Computed values

formula  symmetry  method  result
C4 Cs1 K1 N6  C2/c, no. 15  r2SCAN  Cs 5p orbital occupancy per atom 6.0; occupied Cs 5p band center relative to the valence band maximum -6.53 eV; K 3p orbital occupancy per atom 6.0; occupied K 3p band center relative to the valence band maximum -11.70 eV; C 2p orbital occupancy per atom 2.2; occupied C 2p band center relative to the valence band maximum -4.42 eV
Co25 Si9  P-3, no. 147  r2SCAN  Co 3d orbital occupancy per atom 7.9; Co 3d-band center vs. EF (occupied states) -2.38 eV; Si 3p orbital occupancy per atom 3.2; Si 3p-band center vs. EF (occupied states) -4.77 eV
Bi1 Ce2 S6 Tl3  C2/m, no. 12  r2SCAN+rVV10  Tl 6s orbital occupancy per atom 1.9; occupied Tl 6s band center relative to the valence band maximum -5.34 eV; Tl 6p orbital occupancy per atom 0.9; Ce 5d orbital occupancy per atom 1.7; Ce 4f orbital occupancy per atom 1.2; occupied Ce 4f band center relative to the valence band maximum -0.28 eV
Ag1 Au1 Mg4  C2/m, no. 12  r2SCAN  Ag 4d orbital occupancy per atom 9.9; Ag 4d-band center vs. EF (occupied states) -5.47 eV; Au 5d orbital occupancy per atom 9.8; Au 5d-band center vs. EF (occupied states) -5.21 eV